First-principles data

With SevenNet-l3i5 (machine-learned potential), we obtain for RhPdAs [P4/nmm] a C11 of 164.0 GPa, a C12 of 107.3 GPa, a C13 of 136.5 GPa, a C33 of 256.8 GPa and a C44 of -54.34 GPa.

Calculations on CsRbIrCl$_4$Br$_2$ [No. 119] with HSEsol yield a net magnetic moment μ of 0.1 μB per atom.

Calculations on CaLaPt2Ni6B2 [P6/mmm] (+2% biaxial strain in the (0001) plane) with r²SCAN yield a reflectivity R(λ = 589 nm) of 54.53 %, a n(589 nm) of 3.417, a k (589 nm) of 3.248, a n(193 nm) of 1.386 and a k (193 nm) of 1.786.

With HSE, we obtain for FeAsP [No. 10] (in the RuAsP lattice) a calculated lowest direct bandgap of 1.637 eV.

Calculations on ZrTiNi$_4$Te$_6$ [No. 6] with OFR2 (remark: doubtful: it includes the strain energy of another functional's geometry) yield an E$_{form}$ of -0.5 eV/atom.

With r²SCAN, we obtain for NiAgIn$_4$ [No. 123] an atomic volume of 22 Å³ per atom.

Calculations on Mn$_2$CoN [No. 187] with BLYP yield an electronic density of states near the Fermi level (within about 0.2 eV) of 1.133 states/eV per atom, an average Fermi velocity of 2.192 10⁵ m/s, an electron spin polarization in an energy window around E$_F$ of 15.96 % and a max. atomic spin moment m$_s$ of 1.118 μ_B.

Calculations on Ga$_2$TeS [No. 156] (P3m1 configuration, 17% heteroatomic pairs) with B3PW91 yield a calculated E$_g$ of 1.2 eV.

Calculations on Zr2GeC MAX phase [P63/mmc] (+2.25% biaxial strain in the (0001) plane) with DFT-LDA yield an atomic volume of 16 Å³ per atom.

With HSE, we obtain for Mn$_2$Zr$_2$CSn$_2$ [No. 139] (in the Mn$_2$Zr$_2$CGe$_2$ lattice) (remark: doubtful: the run may have ended in a false, metastable or unconverged electronic or spin state) a net magnetic moment μ of 0.6 μB per atom.

Calculations on scheelite hafnium germanate with r2SCAN0 yield an optical absorption threshold at 10 per micron of 7.746 eV, a reflectivity R(λ = 589 nm) of 9.863 %, a n(589 nm) of 1.916, a k (589 nm) of 0.000, a n(193 nm) of 2.166 and a k (193 nm) of 0.000.

Calculations on LuMn$_2$Sn$_2$ [No. 139] with PET-OMat-S (machine-learned potential) (remark: not the ground state) yield a C44 of 34.11 GPa and a Poisson's ratio ν$_H$ in the Hill approximation of 0.342.

Calculations on K$_2$BaSnI$_6$ [No. 146] with SCAN0 yield a calculated E$_g$ of 4.5 eV.

Calculations on SrGe3Te4 [Pm] with revTPSS yield an optical absorption threshold at 10 per micron of 1.048 eV, a reflectivity R(λ = 589 nm) of 50.53 %, a n(589 nm) of 4.342, a k (589 nm) of 2.564, a n(193 nm) of 1.152 and a k (193 nm) of 1.993.

With GGA-PBE, we obtain for NdNi2C2 [Fddd] an E$_{form}$ of 0.0 eV/atom.

With GAM, we obtain for NiRhF$_6$ [No. 163] (remark: doubtful: it includes the strain energy of another functional's geometry) an E$_{form}$ of -1.6 eV/atom.

With HSE, we obtain for ScNb$_3$C$_2$P$_2$ [No. 156] (+0.5% uniaxial strain parallel to [1$\bar{1}$00]) an atomic volume of 14 Å³ per atom.

Calculations on Ta5Ga6 [Cmmm] with r²SCAN yield a unit cell dimension a of 4.461 Å, a b-axis length of 27.97 Å, a unit-cell parameter c of 2.848 Å, a D$_{calc}$ of 12.36 g/cm³, a nearest-neighbor distance averaged over all atoms of 2.626 Å and a shortest center-to-vertex distance in the Ga coordination polyhedron of 2.415 Å.

With rev-vdW-DF2, we obtain for AsCu$_3$ [No. 221] an E$_{form}$ of 0.0 eV/atom. In experiments on AsCu3 (phase not stated), the formation enthalpy is -0.0304 eV/atom (298 K).

With HSE, we obtain for CoCu$_3$Al$_3$ [No. 160] a calculated E$_g$ of 0.0 eV.

With B1WC, we obtain for Ba$_3$SrGe$_2$O$_6$ [No. 164] (+2% (10$\bar{1}$0) biaxial strain, out-of-plane dimension fixed) a calculated lowest direct bandgap of 3.119 eV.

With PET-OMAD-S (machine-learned potential), we obtain for MgPb$_3$Se$_4$ [No. 215] (remark: without LO-TO splitting) a highest phonon wavenumber at q = 0 (without LO–TO splitting) of 229 cm-1.

With MACE-MPA-0 (machine-learned potential), we obtain for PbBi3O7 [C2221] an E$_{form}$ of -1.2 eV/atom.

Calculations on Fe$_3$Ir [No. 123] (+3.6% equibiaxial strain in (001)) with WC yield a net magnetic moment μ of 2.1 μB per atom.